Calculated properties

According to DFT-HSE06, LiMg2ZnInO5 [Cm] has a computed band gap of 3.91 eV. At the DFT-HSE06 level, KNb3Mo2O14 [R-3m] shows a magnetic moment per atom of 0.00 μB per atom. According to r²SCAN+rVV10, monoclinic TaLi11CsSb3S16 [P2_1, #4] has an area fraction of the dominant facet family in the Wulff shape of 55 %. At the DFT-r2SCAN level, the (010) surface of YMg2Au [Cmcm] shows a surface energy per unit area of 1.04 J/m2. According to DFT-r2SCAN, hexagonal Al3Th [P6_3/mmc, #194] has a bulk modulus B_0 of 89 GPa. At the DFT-PBEsol level, cubic Al12Ir13Si16 [Pm-3m, #221] shows a ρ_calc of 8.87 g/cm^3, an energy relative to competing phases of 5 meV per atom and an electronic density of states at the Fermi level N(E_F) of 0.27 per eV per atom. At the r²SCAN+rVV10 level, SiS [Cmcm] shows a ρ_calc of 2.25 g/cm^3, an energy relative to competing phases of 76 meV per atom and an E_coh of 4.44 eV per atom. Experimentally, SiS (phase not stated) has a density of 1.853 g/cm³ (288 K). According to DFT-r2SCAN, the (321) surface of SrZn11 [I41/amd] has a surface energy per unit area of 1.10 J/m2. According to DFT-HSE06, orthorhombic Mg15CaO16 [Pmma, #51] has a formation energy of -2.78 eV per atom. According to DFT-r2SCAN, monoclinic AlTaO4 (aluminum orthotantalate) [P2/c, #13] has a ρ_calc of 7.50 g/cm^3, an energy relative to competing phases of 9 meV per atom and an E_coh of 7.02 eV per atom. In the lab, AlTaO4 (alumotantite, Pbcn) shows a density of 7.47 g/cm³. According to DFT-r2SCAN, orthorhombic Nb2LaO6(010) surface [Pmma, #51] has a work function of 4.82 eV. At the DFT-r2SCAN level, Li3Ga2Nb4O8 [P-3m1] shows a computed band gap of 0.00 eV. According to DFT-r2SCAN, Cs2Mg2RhSb3O12 [P-1] has a formation energy of -1.87 eV per atom. At the DFT-r2SCAN level, orthorhombic In4BaO7(130) surface [Cmcm, #63] shows a surface energy per unit area of 0.72 J/m2. According to DFT-r2SCAN, trigonal AlGaBe3Si6O18 [P-31c, #163] has a ρ_calc of 2.81 g/cm^3, an energy relative to competing phases of 2 meV per atom and an E_coh of 6.31 eV per atom. At the DFT-HSE06 level, rhombohedral CuLaO3 [R-3c, #167] shows a computed smallest direct band-gap energy E_g,dir of 2.35 eV and a computed electronic band gap E_g with SOC included of 1.73 eV.